[HSE06] N_O in amorphous In-Zn oxide (In:Zn = 1:5), O site whose first shell was Zn at 1.96, 1.99, 2.01 and 2.09 Å, electron chemical potential at the CBM, atomic chemical potentials set by ½N2 and ½O2 (remark: a learned potential made the glass; not checked against measurements, and a related check on crystals missed; one site in one model): formation energy (charge +1) = 4.96 eV, formation energy (charge -1) = 3.89 eV
[r²SCAN+rVV10//rev-vdW-DF2] dissociation of adsorbed MoBr4 into adsorbed MoBr3 and Br on Br-precovered Mo(110) (5.3 Br atoms per nm²), surface cell area 1.12 nm² (remark: this method puts whole depositions too far uphill; it may split as it lands; the layer rearranges into a higher form than its reference, and a lower one may exist): reaction energy (each species adsorbed separately) = -0.47 eV
[r2SCAN] zinc-blende SiGe (F-43m), vacancy of Si next to interstitial H, an ordered alloy, charge -3, atom: Ge with 1 H at 1.54 Å and 3 Si at 2.38 to 2.39 Å, 1.5 Å from the defect (remark: leaves out electrons in basins with no nucleus): Bader charge of Ge (ground state) = -0.03 e, change in the Bader charge of Ge (from the perfect crystal) = 0.32 e
[HSE06-D3(BJ)//r²SCAN+rVV10] Si(001)-2×1 surface with a single subsurface Sn atom beneath the reactive site, otherwise clean, reaction H* + H* → H2(g) (recombinative desorption) at neighbouring atoms of two dimers in one row (Si-H and Si-H), 2.36 nm² surface cell (remark: not checked against measurements): reaction energy (to the separated products) = 1.75 eV, reaction energy (to the adsorbed products, before desorption) = 1.65 eV, desorption energy of the gaseous product = 0.11 eV
[transition-state theory on HSE06-D3(BJ)//r²SCAN+rVV10] OH-terminated amorphous SiO2 (4.1 OH nm⁻²), MoCl5 adsorbed on a full inhibitor layer of acetic acid (bound by AcOH + OH* → C2H3O2* + H2O; 3.4 per nm²), 1.45 nm² supercell (remark: not checked against measurements; one patch of a glass that a learned potential made; the slab has a lower form; with estimated vibrations): Arrhenius activation energy of molecular desorption (400 °C) = 1.10 eV, log10 of the rate constant of molecular desorption in s⁻¹ (250 °C) = 6.9, log10 of the rate constant of molecular desorption in s⁻¹ (400 °C) = 9.3, log10 of the rate constant of molecular desorption in s⁻¹ (550 °C) = 10.8
[r²SCAN ΔSCF on r²SCAN+rVV10 geometries] hydroxylated monoclinic HfO2(-111), with 2.3 terminal OH and 2.3 bridging OH per nm², C atom (in C3H7Cl2Si; bonded to 2 H and 2 C) of the adsorbed product of the step O-H* + Si(nPr)Cl3 → O-Si(nPr)Cl2* + HCl, coverage 0.76 per nm² (remark: its lab check passed, but had no case like this; the product may have lower forms): core-level C 1s binding energy (from the vacuum level of the adsorbate-free surface, calibrated to one measured line) = 289.30 eV
[scalar-relativistic PBE0] free pair of neutral yttrium and thallium atoms, zero of energy at infinitely separated atoms, lowest electronic state obtained (remark: not checked against measurements; lacks spin-orbit coupling, which matters here): interaction energy (1.1 Å apart) = 179.7 eV, interaction energy (1.2 Å apart) = 119.5 eV, interaction energy (1.3 Å apart) = 80.83 eV, interaction energy (1.4 Å apart) = 55.36 eV, interaction energy (1.5 Å apart) = 38.19 eV, interaction energy (1.6 Å apart) = 26.38 eV
[r²SCAN + transition-state theory with a kT/h prefactor] near-interface Si dangling bond (back bonds: 2 N, 1 O) in Si4O5N2 on Si(001), 4.1 Å into the amorphous Si4O5N2 from interface 1, total charge 0, reaction: Si-F + H2O → Si-OH + HF (remark: one path at one site in one model; an end point may not be fully relaxed; not checked against measurements): log10 of the zero-point-corrected forward rate per second (at 125 °C) = -7.2, log10 of the zero-point-corrected forward rate per second (at 400 °C) = 1.3
[HSE06] interstitial hydrogen near the interfaces of SiO2 on the polar basal faces of 4H-SiC, 0.3 Å into the amorphous SiO2 from interface 2, the C face, (000-1), of 4H-SiC against SiO2, bonded to 1 C + 1 Si at charge +1, bonded to 1 Si at charge -1, Fermi level at the VBM of 4H-SiC, against H2 molecules (remark: one site in one model; not converged with the cell's size; its depth differs with its charge; not checked against measurements): formation energy (charge -1) = 3.95 eV
[PBE0-D3(BJ)//ωB97X-D3(BJ)] loss of neutral SH on electron ionization of gas-phase Y(SH) to leave Y⁺ and 2 free electrons (remark: not checked against measurements; a ground state's spin is unsure): thermochemical threshold energy at 0 K = 10.05 eV
[r2SCAN] single N-for-O substitution in amorphous-phase Ga2O3, at an O site with original Ga–O bond lengths of 1.82, 1.84 and 1.89 Å, E_F at the CBM, referenced to ½N2 and ½O2 (remark: a learned potential made the glass; not checked against measurements, and a related check on crystals missed; one site in one model): formation energy (charge +1) = 5.50 eV, formation energy (charge -1) = 3.52 eV
[RPBE + a Boltzmann size-effect model] Ni2SrGe (P6_3/mmc), no grain boundaries, completely diffuse surface scattering, orientation average (remark: not checked against measurements; its bulk resistivity comes from a calculation that missed its lab check): thin-film resistivity at 295 K (5 nm thick) = 74.3 μΩ cm, thin-film resistivity at 295 K (10 nm thick) = 54.2 μΩ cm, thin-film resistivity at 295 K (20 nm thick) = 43.5 μΩ cm, thin-film resistivity at 295 K (50 nm thick) = 37.4 μΩ cm
[PBEsol] C segregant at the N-terminated Ir(111)/WC-type TaN(0001) coincidence interface, 1 solute per 1.02 nm², 16:13 surface unit cell match, twist angle 13.9°, TaN strain 2.7% and 2.7% (remark: the same calculation in r2SCAN missed its lab check; an idealized interface, with no sites tried inside the TaN; the fracture surfaces are metastable): Rice-Wang change in the work of separation per solute atom (negative if embrittling) (solute on the TaN fracture surface) = 0.90 eV
[PBEsol + defect scattering theory] orthorhombic Ru2Si (Pnma, #62), chlorine-on-ruthenium substitution, the 4c Ru site whose nearest neighbor is Si at 2.44 Å (remark: not checked against measurements): residual resistivity in the dilute limit (averaged over directions) = 65.1 μΩ cm per at.%
[r²SCAN ΔSCF on r²SCAN+rVV10 geometries] dimerized Si(100) (2×1) fully covered by OH/H pairs, one per dimer, with the OH groups in line along one side of the row, surface Si atom (bonded to H and 2 Si, and to C of the adsorbate; 1.4 Å below the adsorbate-free surface's top heavy atom) beside reacted 3-hexyne (inserted into a surface Si-Si bond), at a coverage of 0.85/nm² (remark: other products may be lower): core-level Si 2p3/2 binding energy (from the vacuum level of the adsorbate-free surface, calibrated to one measured line) = 103.94 eV, core-level Si 2p3/2 binding-energy shift (relative to the substrate's own line) = 0.37 eV, initial-state part of the Si 2p3/2 shift (relative to the substrate's own line) = -0.10 eV, final-state (screening) part of the Si 2p3/2 shift (relative to the substrate's own line) = 0.47 eV
[HSE06 ΔSCF on r²SCAN+rVV10 geometries] hydroxylated α-Al2O3 (0001) facet with bridge-bonded OH at a surface concentration of 15.3/nm², C atom (in C10H24MoN3; bonded to 3 H and C; one of 6 alike) of the adsorbed product of the step O-H* + Mo(NtBu)2(NMe2)2 → O-Mo(NtBu)2(NMe2)* + HNMe2, at a coverage of 0.73/nm² (remark: its lab check passed, but had no case like this; the product may have lower forms): core-level C 1s binding energy (from the vacuum level of the adsorbate-free surface, calibrated to one measured line) = 289.34 eV